At the MACE-MPA-0 (machine-learned potential) level, C4Si3V (P3m1) shows a single-crystal elastic constant C44 of 77.86 GPa, a Hill-averaged Poisson ratio of 0.276, a longitudinal wave speed cL in a polycrystal of 9.791 km s⁻¹, a polycrystalline transverse sound velocity of 5.447 km s⁻¹ and a Debye temperature from elastic constants of 815.5 K.
At the PET-MAD-S 1.6 (machine-learned potential) level, Ag3C3Ga2In (P-62m) shows a single-crystal elastic constant C44 of 25.57 GPa, a Hill-averaged Poisson ratio of 0.299, a longitudinal wave speed cL in a polycrystal of 4.968 km s⁻¹, a polycrystalline transverse sound velocity of 2.662 km s⁻¹ and a Debye temperature from elastic constants of 350.4 K.
According to PBE, AsIn3P2 (P3m1) has a single-crystal elastic constant C44 of 25.05 GPa, a Hill-averaged Poisson ratio of 0.279, an empirically predicted hardness HV of 4.252 GPa, a longitudinal wave speed cL in a polycrystal of 4.351 km s⁻¹, a polycrystalline transverse sound velocity of 2.410 km s⁻¹ and a Debye temperature from elastic constants of 264.9 K.
According to PET-OMat-S (machine-learned potential), AuCoCuSn (P3m1) has a single-crystal elastic constant C44 of 33.08 GPa, a Hill-averaged Poisson ratio of 0.404, a longitudinal wave speed cL in a polycrystal of 3.467 km s⁻¹, a polycrystalline transverse sound velocity of 1.394 km s⁻¹ and a Debye temperature from elastic constants of 181.1 K.
According to PBE, AlCuTi (P3m1) (remark: doubtful: differences from other cells or methods may come from unequal k-meshes, smearings or other settings) has a single-crystal elastic constant C44 of 42.21 GPa, a Hill-averaged Poisson ratio of 0.307, a longitudinal wave speed cL in a polycrystal of 5.705 km s⁻¹, a polycrystalline transverse sound velocity of 3.009 km s⁻¹ and a Debye temperature from elastic constants of 406.2 K.
At the PBEsol level, CInMn3 (Pm-3m) shows a single-crystal elastic constant C44 of 106.6 GPa, a maximum site-projected spin moment of 1.476 μB, a Hill-averaged Poisson ratio of 0.261, a longitudinal wave speed cL in a polycrystal of 6.651 km s⁻¹, a polycrystalline transverse sound velocity of 3.783 km s⁻¹ and a Debye temperature from elastic constants of 554.5 K.
At the PET-MAD-S 1.6 (machine-learned potential) level, ordered Nb0.4Ta0.6 (I4/mmm) shows a single-crystal elastic constant C44 of 26.93 GPa, a Hill-averaged Poisson ratio of 0.404, a longitudinal wave speed cL in a polycrystal of 3.422 km s⁻¹, a polycrystalline transverse sound velocity of 1.376 km s⁻¹ and a Debye temperature from elastic constants of 176.4 K.
According to PET-OMAD-S (machine-learned potential), Ga2NP (P3m1) (on the lattice of Al2NP) has a single-crystal elastic constant C44 of 46.84 GPa.